SOGGA gives MgZn4S4Se [R3m] a formation energy of -0.84 eV per atom.

PET-OMAD-S (machine-learned potential) predicts that GaIn3N3As [P3m1] has an elastic constant C44 of 19.33 GPa, a Poisson's ratio (Hill average) of 0.387, a longitudinal speed of sound in a polycrystal of 4.505 km/s, a transverse speed of sound in a polycrystal of 1.935 km/s and an elastic Debye temperature of 253.4 K.

r2SCAN predicts that CaMnF6 [R-3m] (in the SrMnF6 lattice) has a lowest optical phonon at the zone centre (negative if imaginary) of -89.74 cm⁻¹.

PET-MAD-S 1.6 (machine-learned potential) predicts that Sc4BiTe4 [C2/m] has a volume of 28.6 Å³ per atom.

r2SCAN gives ScRhGa5 [P4/mmm] (remark: doubtful) a lowest optical phonon at the zone centre (negative if imaginary) of 90.80 cm⁻¹.

AM05 predicts that NaAlSiSe4 [I-4] has a volume of 26.5 Å³ per atom.

r2SCAN gives CoSr2I6 [C2/m] an electron effective mass of 4.23 electron masses.

HSE06 predicts that TiTa2Mo [P4/mmm] has a calculated band gap of 0.00 eV.

vdW-DF-cx predicts that WMo6 [R-3m] has a density of states within about 0.2 eV of the Fermi level of 0.600 states/eV per atom.

PBEsol+SOC gives Mn2Ge [P63/mmc] (+4.5% shear strain between [0001] and [11-20]) a magnetic moment of 1.78 μB per atom.

r2SCAN+D3(BJ) gives bromine(I) chloride [Cmcm] a calculated band gap of 1.99 eV.

PBEsol gives PdCoIn2 [Fm-3m] a density of states within about 0.2 eV of the Fermi level of 0.669 states/eV per atom, a mean Fermi velocity of 4.384 10⁵ m/s, a spin polarisation near the Fermi level of -39.74 %, a shear modulus (Hill average) of 32.14 GPa, a Young's modulus (Hill average) of 89.41 GPa and an elastic constant C11 of 150.0 GPa.

SCAN predicts that GaAl3N2As2 [P3m1] has a volume of 16.2 Å³ per atom.

r2SCAN+rVV10 predicts that MoSe2 [R-3m] has a lowest optical phonon at the zone centre (negative if imaginary) of 157.7 cm⁻¹.

r2SCAN gives LaIrH6 [R-3m] ((11-20) plane strained biaxially by +2.4%, remaining dimensions unchanged) an energy relative to the unstrained cell of 5.636 meV/atom and a mean in-plane stress, positive in tension of 3.809 GPa.

HSE06 predicts that CuAgCdGeTe4 [I-4] has a volume of 30.6 Å³ per atom.